DFT results

Ba2MoZnN in P4/mmm
functional: LDA
remark: doubtful: the run may have ended in a false, metastable or unconverged electronic or spin state
electronic DOS in a window of about ±0.2 eV centered on the Fermi energy: 1.060 states/eV per atom
spin polarisation near the Fermi level: -14.76 %
largest local spin magnetic moment μ_spin: 0.445 μB